{"formula": "FeB4(010) slab", "sg": "Pnnm, #58", "case": "thickness t = 10.5 Å", "xc": "GGA-PBE", "remark": "doubtful: it includes the strain energy of another functional's geometry", "surface energy [J/m2]": 3.5}
{"formula": "Ga2AlAs3", "sg": "P3m1", "case": "Hg substituting for Al (site 2 of 2), 1 in 6", "xc": "GGA-PBEsol", "lattice constant a [Å]": 4.038, "lattice constant c [Å]": 19.74, "mean distance from the doped site to its 4 nearest neighbours [Å]": 2.587, "change in volume per atom [%]": 0.981}